{"formula": "intergranular diffusion of P along the Σ5 (210)[001] symmetrical tilt boundary in fcc Rh", "xc": "r2SCAN", "remark": "this method missed its lab check", "P–V pair migration energy along [001] (Rh sites) [eV]": 1.00, "P–V pair migration energy along [1-20] (Rh sites) [eV]": 1.47, "migration activation energy Em of interstitial(cy) P parallel to [001] [eV]": 1.35, "migration activation energy Em of interstitial(cy) P parallel to [1-20] [eV]": 1.65}